First-principles data

compound  symmetry  system  method  calculated widest gap near the Fermi level [eV]  calculated gap between filled and empty levels [eV]  net spin moment of the cell [μB]  largest spin moment on one atom [μB]
F6 Hg1 Mn1  R-3  neutral missing fluorine atom, 32-atom supercell  HSE06 hybrid DFT  3.008  3.008  13  3.719